First-principles data

Compound, Space group, System, Theory, Remark, Result
Mg5SnO4(BO3)2, P2/m, -, DFT-HSE06, -, calculated smallest valence-to-conduction band separation at the same k-point 3.28 eV
KBaHfWO6, "F-43m, No. 216", -, r2SCAN+rVV10, -, E_form -3.02 eV per atom
Pb2LaAl3O8, "Pn-3m, No. 224", -, DD-RSH-CAM with spin-orbit coupling, -, calculated bandgap energy 4.79 eV
Be2NiO3, P42/mmc, -, HSEsol, -, calculated smallest valence-to-conduction band separation at the same k-point 3.28 eV; D_calc 4.55 g/cc; energy above the lowest-energy combination of other phases 76 meV per atom
RaPbF6(201) surface, "Cmme, No. 67", -, DFT-r2SCAN, -, surface energy σ 0.28 J/m^2
MgAu2O4, C2/c, -, DFT-r2SCAN, -, calculated bandgap energy 1.75 eV
BeWO4, "F-43m, No. 216", -, DD-r2SCANH with spin-orbit coupling, -, calculated bandgap energy 8.91 eV
ordered YSe0.75S0.25, "I4/mmm, No. 139", spin-orbit: if heavy, DFT-r2SCAN, -, "Allen-Dynes logarithmic average frequency ωln (r2SCAN, any SOC correction included) 9.1 meV; clean-limit London penetration depth (r2SCAN, with any spin-orbit correction) 49 nm; clean-limit coherence length (r2SCAN, with any SOC correction) 71 nm; spread of the SC gap Δ(k) over the FS (r2SCAN, incl. any SOC correction) 52 %; electron–phonon coupling constant times mean square phonon energy (r2SCAN, including any spin–orbit correction) 167 meV²"
Ag4Al3Ge3O12I, "P-43n, No. 218", temperature: 300, "Boltzmann equation in PET-MAD, on a structure that the potential relaxed and DFT didn't", -, "average κL at 300 K (MLIP, BTE) 1.35 W/(m·K); maximum directional lattice thermal conductivity κ_lat at T = 300 K (BTE with MLIP force constants) 1.35 W/(m·K); lattice thermal conductivity along the least conductive direction at 300 K (BTE, machine-learned potential) 1.35 W/(m·K); max-to-min anisotropy ratio of the phonon thermal conductivity at 300 K from BTE calculations with a machine-learned force field 1.00; κL,avg (300 K, isotopically pure, BTE, MLIP) 1.35 W/(m·K); average fractional linewidth Γ/ω at T = 300 K from the phonon BTE with an ML potential 4.52 %"
hexagonal PtPb, -, -, DFT-r2SCAN, -, logarithmic moment ω_log of the Eliashberg spectral function at the r2SCAN level 7.4 meV; intrinsic London penetration depth calculated with r²SCAN 38 nm; intrinsic coherence length ξ0 from r²SCAN 276 nm; relative spread of the superconducting gap Δk across the Fermi surface in r2SCAN 66 %; λep⟨(ħω)²⟩ 57 meV²
NiMn(CO3)2, "R-3, No. 148", temperature: 300, r2SCAN+U, without scattering by spins, "maximum directional κL at 300 K from the r2SCAN+U phonon Boltzmann transport equation 9.15 W/(m·K); average lattice thermal conductivity of the isotopically pure crystal at 300 K (BTE, r2SCAN+U) 8.82 W/(m·K); κL along a at 300 K (BTE, r2SCAN+U) 9.15 W/(m·K); r2SCAN+U phonon thermal conductivity in the b direction at 300 K from the Boltzmann transport equation 9.15 W/(m·K); κph ∥ c (300 K, BTE, r2SCAN with Hubbard U) 7.96 W/(m·K)"
InPb2Bi(11-21) surface, "P-6m2, No. 187", -, r2SCAN+rVV10, -, surface energy σ 0.47 J/m^2
Hg9Sc2Ge4F24, "P-3, No. 147", -, "r2SCAN+D4, for the best-conducting or the mean polarisation", -, energy of the lowest-lying plasmon mode for the most conducting or the mean polarization 4.27 eV
Sc3O4, "Pm-3m, No. 221", -, DFT-r2SCAN, -, bulk resistivity at room temperature 17.0 μΩ-cm
Cs2PaUO6, Fm-3m, -, DFT-HSE06, -, calculated bandgap energy 3.80 eV
Y2Mg3Ru(001) surface, "P4/mmm, No. 123", -, DFT-r2SCAN, -, surface energy σ 0.82 J/m^2